Simulation summary

| Compound | Space group | Case | Functional | Remark | Result |
|---|---|---|---|---|---|
| InHf₄N₃ | P6₃/mmc, no. 194 | (101̄2) surface plane | r2SCAN | - | work function Φ 3.25 eV |
| Ba₆Y₆CoPd₂₄Zn₈ | Pm3̄m, no. 221 | - | r2SCAN | the magnetic order is undecided | magnetic moment 0.00 μB per atom |
| Fe₂MnSi | P4₂/mmc, no. 131 | - | r2SCAN | - | ΔHf -0.15 eV per atom |
| PtGe₂O₆ | P4₂/mnm, no. 136 | - | r2SCAN | - | shear modulus of elasticity 123 GPa; tensile modulus 318 GPa |
| Ba₂Pt₃ | Cmce, no. 64 | (010) surface plane | r2SCAN+rVV10 | - | work function Φ 2.42 eV |
| Sr₃Pt₂Sb₂IF | R3m, no. 160 | - | r2SCAN+rVV10 | - | calculated energy gap 0.00 eV |
| CsLa₂RuTe₂ | P3̄m1, no. 164 | - | r2SCAN | - | theoretical density 5.70 g cm⁻³; formation energy with respect to competing phases 359 meV atom⁻¹; energy of cohesion 4.16 eV per atom |
| LiBaAgTe₂ | I4̄m2, no. 119 | neutral V_Te defect | r2SCAN+rVV10 | - | change in net spin moment caused by a single vacancy 0.00 Bohr magnetons |
| Ni₂N | P4/mmm, no. 123 | - | r2SCAN | - | mean atomic volume 9.4 Å3/atom |
| BaUP2 | R-3m | - | r2SCAN | - | ΔHf -1.30 eV per atom |
| CaSn₂O₃ | Pnma, no. 62 | - | r2SCAN+rVV10 | - | mean atomic volume 17.9 Å3/atom |
| Ba₄Sb₂Te | Pnma, no. 62 | - | r2SCAN+rVV10 | - | K0 26 GPa |
| Cs₃Sr₂F₇ | I4/mmm, no. 139 | - | HSE06 | - | calculated energy gap 7.96 eV |
| CsRbC₂O₄ | P2₁/c, no. 14 | - | r2SCAN+rVV10 | - | mean atomic volume 17.7 Å3/atom |
| LaSiTe₃ | R3̄, no. 148 | - | r2SCAN+rVV10 | - | mean atomic volume 36.0 Å3/atom |
| ScWMn₂ | Fm3̄m, no. 225 | - | PBEsol | - | calculated energy gap 0.00 eV |